First-principles data

gas-phase dissociative electron attachment e⁻ + Zr(NMe2)2(OH)2 → Zr(NMe2)2(OH) + OH⁻
functional: r2SCAN-D4//ωB97X-D3(BJ)
remark: not checked against measurements
reaction threshold energy from thermochemistry at 0 K: 3.63 eV

gas-phase dissociative electron attachment e⁻ + AsCl2(SMe) → AsCl2⁻ + SMe
functional: ωB97M-V//ωB97X-D3(BJ)
remark: not checked against measurements; a ground state's spin is unsure
reaction threshold energy from thermochemistry at 0 K: 0.69 eV

the gas-phase dissociative ionization e⁻ + SnMe2I → SnMe2⁺ + I + 2 e⁻
functional: ωB97M-V//ωB97X-D3(BJ)
remark: not checked against measurements
reaction threshold energy from thermochemistry at 0 K: 9.41 eV

F-atom loss on electron ionization of gaseous GaF2I (products: GaFI⁺ + F + 2 e⁻)
functional: PBE0-D3(BJ)//ωB97X-D3(BJ)
remark: not checked against measurements
reaction threshold energy from thermochemistry at 0 K: 13.06 eV